Calculated properties

| crystal | symmetry | functional | remark | E<sub>mix</sub> (ref. Bi<sub>2</sub>Te<sub>2</sub>S and Bi<sub>2</sub>Te<sub>2</sub>O, both R-3m) [meV/atom] |
|---|---|---|---|---|
| Bi<sub>4</sub>Te<sub>4</sub>SO | P2/m | HSE06+D3(BJ) | doubtful: the cell and its end members may not have kept one structure | 23.67 |